{"formula": "bismuth antimonide (BiSb)", "sg": "R3m", "xc": "r²SCAN+rVV10", "elastic shear modulus [GPa]": 22, "E [GPa]": 56}